Task: estimate the vdW-DF-cx result for Cl substituting for O (site 2 of 3) in BaNbP2O8 (space group C2/m) (1 in 24) (remark: doubtful: the average over energy may be far from the value at the Fermi level itself, and can even change the other way).
Answer: electronic density of states near the Fermi level (within about 0.4 eV) 0.549 states/eV per atom

Q: What does MS-B86bl give for aluminum-site mercury (site 1 of 3) in hexagonal WAl5 (space group P6_322, no. 182) (1 in every 30 substituted)?
A: The electronic density of states near the Fermi level (within about 0.4 eV) is 0.208 states/eV per atom.

Task: estimate the r²SCAN+D3(BJ)-ATM+SOC result for tetragonal Zr2MoRh (space group P4/mmm, no. 123).
Answer: electronic density of states near the Fermi level (within about 0.4 eV) 0.778 states/eV per atom

Q: What does revTPSS give for P substituting for N in Na3N (space group Pm-3m) (1 in 8)?
A: The electronic density of states near the Fermi level (within about 0.4 eV) is 0.594 states/eV per atom.

Q: What does r²SCAN+SOC give for Hg substituting for Au (next to 2 Au, 3 In and 4 Sb) in Au4In3Sb (space group Pmm2) (1 in 16)?
A: The electronic density of states near the Fermi level (within about 0.4 eV) is 0.321 states/eV per atom.

Task: estimate the DFT (r2SCAN) result for a neutral boron vacancy in cubic Hf4BN3 (space group Pm-3m, no. 221) (periodic cell with 32 atoms).
Answer: electronic density of states near the Fermi level (within about 0.4 eV) 0.273 states/eV per atom

Q: What does r²SCAN+rVV10 give for indium-site palladium (site 1 of 2) in rhombohedral In3Te4 (space group R-3m, no. 166) (1 in every 12 substituted)?
A: The electronic density of states near the Fermi level (within about 0.4 eV) is 0.289 states/eV per atom.

Q: What does HISS give for strontium-site calcium in tetragonal SrPdSn3 (space group I4mm, no. 107) (1 in every 5 substituted)?
A: The electronic density of states near the Fermi level (within about 0.4 eV) is 0.258 states/eV per atom.

Task: estimate the MS1 result for Sc2TaNbPd12 (space group I4/mmm).
Answer: electronic density of states near the Fermi level (within about 0.4 eV) 0.399 states/eV per atom

Q: What does r²SCAN+rVV10 give for monoclinic MgNb17C9 (space group Cm, no. 8)?
A: The electronic density of states near the Fermi level (within about 0.4 eV) is 0.465 states/eV per atom.

Task: estimate the hybrid DFT (HSE06) result for a neutral zirconium vacancy in tetragonal ScZr2Zn3 (space group P4/mmm, no. 123) (periodic cell with 24 atoms).
Answer: electronic density of states near the Fermi level (within about 0.4 eV) 0.584 states/eV per atom

Q: What does optB88-vdW give for WC-type MoN?
A: The electronic density of states near the Fermi level (within about 0.4 eV) is 0.573 states/eV per atom.

Task: estimate the DFT-LDA result for tetragonal LaYMn4Si4 (space group P4/mmm, no. 123).
Answer: electronic density of states near the Fermi level (within about 0.4 eV) 0.667 states/eV per atom, spin polarization near the Fermi level -22.71 % and maximum spin magnetic moment on a single atom 2.256 μ_B

Task: estimate the DFT-LDA result for S substituting for Cl (site 2 of 3) in La4InCl5 (space group P-1) (1 in 20).
Answer: electronic density of states near the Fermi level (within about 0.4 eV) 0.444 states/eV per atom

Q: What does DFT (r2SCAN) give for scandium-site lutetium in trigonal Sc2C (space group P-3m1, no. 164) (1 in every 18 substituted)?
A: The electronic density of states near the Fermi level (within about 0.4 eV) is 0.731 states/eV per atom.

Q: What does DFT (PBEsol) give for Pd substituting for Ni in WCo2Ni (space group P4/mmm) (1 in 8) (remark: doubtful: the average over energy may be far from the value at the Fermi level itself, and can even change the other way)?
A: The electronic density of states near the Fermi level (within about 0.4 eV) is 0.847 states/eV per atom.